Calculated properties

WMn2Ga (space group P4/mmm), (110) surface, 8.4 Å film | DFT (r2SCAN) | electronic density of states near the Fermi level (within about 0.2 eV): 0.649 states/eV per atom | DOS spin polarization near EF: 6.17 % | maximum spin magnetic moment on a single atom: 3.544 μB
tetragonal intermetallic V₃Au₂ (space group No. 139) | r²SCAN+SOC | electronic density of states near the Fermi level (within about 0.2 eV): 0.760 states/eV per atom
monoclinic WTaS₃Se (space group No. 8), isolated sheet, 2 layers | HSEsol | electronic density of states near the Fermi level (within about 0.2 eV): 0.318 states/eV per atom
monoclinic Zr₂NbSe₆ (zirconium niobium selenide) (space group No. 12) | HSE06+D3(BJ) | electronic density of states near the Fermi level (within about 0.2 eV): 0.271 states/eV per atom
tetragonal KRh₂P₂ (potassium rhodium phosphide) (space group No. 139) | r²SCAN+D3(BJ)-ATM | electronic density of states near the Fermi level (within about 0.2 eV): 0.283 states/eV per atom
SrCaAu2Zn2 (space group P-3m1), (11-20) surface, 4.5 Å film | HSE12s | electronic density of states near the Fermi level (within about 0.2 eV): 0.621 states/eV per atom
SrAgCu2Sb2 (space group P-3m1), (10-10) surface, 11.4 Å film | hybrid DFT (HSE06) | electronic density of states near the Fermi level (within about 0.2 eV): 0.355 states/eV per atom
hexagonal intermetallic FeNi₂(10-10) surface (space group No. 189), 5.9 Å film | DFT (PBEsol) | electronic density of states near the Fermi level (within about 0.2 eV): 1.059 states/eV per atom | DOS spin polarization near EF: -66.43 % | maximum spin magnetic moment on a single atom: 2.835 μB
TaH₂ (tantalum hydride), (111) slab, about 10 Å thick | hybrid DFT (HSE06) | electronic density of states near the Fermi level (within about 0.2 eV): 0.391 states/eV per atom
Pd2PtGe2 (space group Cmc21) | r²SCAN+SOC | electronic density of states near the Fermi level (within about 0.2 eV): 0.330 states/eV per atom
tetragonal intermetallic Ta₂Pd₃(1 1 0) surface (space group No. 139), 7.9 Å film | DFT (PBEsol) | electronic density of states near the Fermi level (within about 0.2 eV): 0.985 states/eV per atom
intermetallic NiAu₂Zn, (110) slab, about 8 Å thick, with Cu for the outermost Au | TM | electronic density of states near the Fermi level (within about 0.2 eV): 0.606 states/eV per atom
Fe2O3, (100) film, about 10 Å thick, with Co for the outermost Fe | DFT (PBEsol) | electronic density of states near the Fermi level (within about 0.2 eV): 0.837 states/eV per atom | DOS spin polarization near EF: -90.59 % | maximum spin magnetic moment on a single atom: 1.290 μB
TiNi5Cu2 (space group I4/mmm), (100) surface, 3.6 Å film | r²SCAN+rVV10 | electronic density of states near the Fermi level (within about 0.2 eV): 0.997 states/eV per atom
rhombohedral intermetallic MgAu₄Zn₂Al(10-10) surface (space group No. 166), 5.2 Å film | DFT (r2SCAN) (remark: doubtful) | electronic density of states near the Fermi level (within about 0.2 eV): 0.276 states/eV per atom
hexagonal intermetallic YbNiAl(10-10) surface (space group No. 189), 22.8 Å film | BEEF-vdW (remark: doubtful) | electronic density of states near the Fermi level (within about 0.2 eV): 0.567 states/eV per atom
tetragonal intermetallic Pt₄Cu₃(1 0 0) surface (space group No. 139), 6.8 Å film | r²SCAN+SOC | electronic density of states near the Fermi level (within about 0.2 eV): 0.758 states/eV per atom
PtNi2 (space group C2/m) | EV93 | electronic density of states near the Fermi level (within about 0.2 eV): 1.422 states/eV per atom | DOS spin polarization near EF: -70.43 % | maximum spin magnetic moment on a single atom: 0.748 μB
orthorhombic intermetallic Ta₈Pt(0 0 1) surface (space group No. 69), 13.6 Å film | v2-sregTM | electronic density of states near the Fermi level (within about 0.2 eV): 1.019 states/eV per atom
hexagonal intermetallic Mg₂Ga(10-10) surface (space group No. 189), 6.7 Å film | DFT-LDA (remark: doubtful) | electronic density of states near the Fermi level (within about 0.2 eV): 0.342 states/eV per atom
tetragonal Y₄ScSb₅ (yttrium scandium antimonide) (space group No. 87) | hybrid DFT (HSE06) | electronic density of states near the Fermi level (within about 0.2 eV): 0.101 states/eV per atom
tetragonal RhLaAsF(1 0 0) surface (space group No. 129), 12.0 Å film | r²SCAN+SOC | electronic density of states near the Fermi level (within about 0.2 eV): 0.316 states/eV per atom
tetragonal intermetallic Fe₄Pt(1 1 0) surface (space group No. 87), 4.6 Å film | DFT (PBEsol) | electronic density of states near the Fermi level (within about 0.2 eV): 1.141 states/eV per atom | DOS spin polarization near EF: -54.70 % | maximum spin magnetic moment on a single atom: 2.917 μB
hexagonal AlTi₄C₂S(11-20) surface (space group No. 187), 6.2 Å film | DFT-LDA | electronic density of states near the Fermi level (within about 0.2 eV): 0.602 states/eV per atom